Simulation summary

[r²SCAN] tetragonal AcMg₂Ag₄ intermetallic (I4/mmm): mass per unit volume = 7.74 g/cm3, signed distance to the hull of all other phases (positive above) = -10 meV/atom, energy of cohesion = 2.90 eV atom⁻¹, Fermi-level density of states = 0.49 per eV per atom
[r²SCAN] trigonal lithium hafnium aluminum carbide (LiHf₄Al₄C₇) (P-3m1): mass per unit volume = 8.00 g/cm3, signed distance to the hull of all other phases (positive above) = 35 meV/atom, energy of cohesion = 6.55 eV atom⁻¹, Fermi-level density of states = 0.05 per eV per atom
[r²SCAN+rVV10] CdI2-type silicon(IV) sulfide: mass per unit volume = 2.79 g/cm3, energy of cohesion = 4.31 eV atom⁻¹; vs experiment: SiS2 (Ibam): cohesive energy 4.21 eV per atom (heats of formation); SiS2 (orthorhombic, Ibam): density 2.02 g/cm³
[r²SCAN] tetragonal KAuAl₂Te₃Se (I4₁/acd): mass per unit volume = 4.73 g/cm3, energy of cohesion = 3.29 eV atom⁻¹
[r²SCAN] orthorhombic titanium tin oxide (Ti₂SnO₅) (Cmcm): mass per unit volume = 5.08 g/cm3, signed distance to the hull of all other phases (positive above) = 129 meV/atom, energy of cohesion = 6.07 eV atom⁻¹
[r²SCAN] tetragonal lutetium hafnium nitride (LuHfN₂) (I4₁/amd): mass per unit volume = 12.92 g/cm3, signed distance to the hull of all other phases (positive above) = 25 meV/atom, energy of cohesion = 7.07 eV atom⁻¹, Fermi-level density of states = 0.22 per eV per atom
[r²SCAN+rVV10] rhombohedral molybdenum(IV) sulfide (R-3m): mass per unit volume = 4.88 g/cm3, signed distance to the hull of all other phases (positive above) = -256 meV/atom, energy of cohesion = 5.04 eV atom⁻¹; vs experiment: MoS2 (2H1, P63/mmc): density 4.998 g/cm³ (calculated from cell data, X-ray); MoS2 (molybdenite-2H, P63/mmc): cohesive energy 5.1411 eV per atom (298 K, enthalpy of atomisation from thermochemical data)
[r²SCAN+rVV10] rhombohedral potassium osmium oxide (KOsO₃) (R-3): mass per unit volume = 6.30 g/cm3, signed distance to the hull of all other phases (positive above) = 88 meV/atom, energy of cohesion = 5.04 eV atom⁻¹
[r²SCAN+rVV10] Cs7NbBi2Sb2 (Pmn21): mass per unit volume = 4.93 g/cm3, signed distance to the hull of all other phases (positive above) = 53 meV/atom, energy of cohesion = 2.42 eV atom⁻¹
[r²SCAN+rVV10] hexagonal strontium lanthanum silicide (Sr₇LaSi₁₆) (P6/mmm): mass per unit volume = 3.73 g/cm3, signed distance to the hull of all other phases (positive above) = 62 meV/atom, energy of cohesion = 4.38 eV atom⁻¹, Fermi-level density of states = 0.58 per eV per atom
[r²SCAN+rVV10] rhombohedral strontium mercury oxide (SrHgO₂) (R-3m): mass per unit volume = 6.70 g/cm3, signed distance to the hull of all other phases (positive above) = -131 meV/atom, energy of cohesion = 3.97 eV atom⁻¹
[r²SCAN] rhombohedral Sc₂GeSe₄ (R-3m): mass per unit volume = 4.64 g/cm3, energy of cohesion = 4.52 eV atom⁻¹